Computed values

DFT-PBEsol predicts that Pd3PtGe2Sn2 in Pm has an average Sn-site bond length (8 nearest neighbors) of 2.833 Å.